Computed values

Mo$_3$NbS$_5$Se$_3$ (P3m1, no. 156)
functional: r2SCAN
remark: doubtful: it includes the strain energy of another functional's geometry
enthalpy of formation: -0.93 eV per atom

indium gold antimonide (InAuSb$_2$) (P$\bar{4}$m2, no. 115)
functional: rSCAN
remark: doubtful: it includes the strain energy of another functional's geometry
enthalpy of formation: 0.01 eV per atom